Computed values

Compound & Case & Theory & Remark & Result \\
\hline
rupture of the silicon–carbon bond of the low-k organosilicate model compound SiF$_3$-CH$_3$ by HF in an aqueous medium & 3 additional explicit H₂O, etchant at 1 mol L⁻¹, associative reaction path & DLPNO-CCSD(T)/CBS//B3LYP-D4 plus ωB97M-V/SMD solvation & this method missed its lab check; the change with temperature is unreliable & log10(k$_{Eyring}$/s⁻¹) per bond at 80 °C with 1 mol/L etchant -10.8 \\
alpha-quartz SiO$_2$ & F–P defect pair (F$_{O}$–P$_{Si}$), charge -1, spin 1/2, about C1 symmetry, nucleus: P with 3 O at 1.62 to 1.74 Å and 1 Si at 2.47 Å, part of the defect and with the most spin & HSE & this charge is never the stable one; the isotropic part lacks core polarization & isotropic ³¹P hyperfine coupling constant 818 MHz; anisotropic part of the ³¹P hyperfine tensor, (A∥ − a$_{iso}$)/2 122 MHz \\
low-density a-InGaZnO$_4$ (ρ = 4.75 g/cm³) & O atom (neighbours Ga at 1.88 Å (which has 4 O), Ga at 1.90 Å (4 O), In at 2.07 Å (4 O); 2.77 Å from the defect) at an O vacancy (charge +1; the missing O was bonded to 3 In; nearest metals In at 2.0 Å, In at 2.2 Å, In at 2.3 Å, Ga at 3.3 Å and Ga at 3.7 Å) & r²SCAN & not checked against measurements; a learned potential made the glass; this form is never the stable one in HSE06 & ¹⁷O isotropic hyperfine coupling constant -106 MHz; smallest-magnitude principal value of the ¹⁷O hyperfine tensor -95.0 MHz; intermediate-magnitude ¹⁷O A-tensor principal component -96.0 MHz; principal ¹⁷O HFCC (largest in magnitude) -126 MHz \\
monoclinic HfO$_2$ & N–N defect pair (N$_{i}$–N$_{i}$), charge 0, C1 symmetry, local vibrational mode: the only one, mainly a stretch of N-N & RPBE at r2SCAN's lattice & its lab check passed, but had no case like this & harmonic frequency 2013 1/cm \\
layer of atomic O on the Rh(100) surface & O coverage of 10.4 atoms/nm² & RPBE on rescaled rev-vdW-DF2 geometries & the same calculation in rev-vdW-DF2 missed its lab check on pure metals; the layer reconstructs the surface, and other reconstructions may be lower & mean adsorption energy per O atom (O taken from gaseous H2O minus H2, negative if exothermic) 0.98 eV \\
AlN & C–vacancy defect pair (C$_{N}$–V$_{N}$), charge -1, spin 1/2, about Cs symmetry, nucleus: N with 4 Al at 1.87 to 1.90 Å, 1.9 Å from the atom with the most spin, mean of 2 alike & HSE & - & isotropic part of the nitrogen-14 hyperfine tensor 15.2 MHz; nitrogen-14 anisotropic hyperfine parameter (A∥ − a)/2 1.52 MHz; e²Qq/h (¹⁴N) -0.13 MHz; asymmetry parameter η 0.69; Voronoi atomic spin population ρ 0.034 electrons; site-projected net spin of s character (PAW sphere) 0.005 electrons \\
SnO2 (P42/mnm) with Br on 2.08% of the O sites (1.1×10²¹ cm⁻³) & periodic array of neutral dopants, at the undoped r2SCAN lattice, site symmetry m, no spin-orbit coupling & TASK on r2SCAN geometries & the same calculation in HSE06 missed its lab check; another form is close in energy, and other methods may prefer it & Fermi level position with respect to the valence band edge (E$_F$ − E$_v$) 3.844 eV; blue shift of the absorption edge 1.386 eV; electron conductivity effective mass 0.414 m_e; intraband plasma frequency 1.96 eV \\
In-Ga-Zn oxide (amorphous, 1:3:2 metal atomic ratio) & Zn atom (with a share of the trapped electrons; neighbours O at 1.96, 2.05 and 2.07 Å; nearest metal In at 2.67 Å; 2.99 Å from the defect) at interstitial H (charge -1; as a hydroxyl; nearest metals Ga at 2.4 Å, Zn at 2.6 Å, In at 2.9 Å, Zn at 3.0 Å and Zn at 3.0 Å) & r2SCAN ΔSCF & not checked against measurements; a learned potential made the glass; metals trap two of the electrons, and in HSE06 such forms are almost never as stable as charge +1; includes a lasting rearrangement of the glass; without the cell's charged background, about 0.2 eV higher per unit of positive charge & E$_B$(Zn 2p) − ⟨E$_B$(Zn 2p, defect-free film)⟩ 0.17 eV \\